Formula  Theory  Electronic band gap at room temperature from the r2SCAN+rVV10 functional [eV]
sulvanite Cu<sub>3</sub>NbTe<sub>4</sub>  r2SCAN meta-GGA  1.02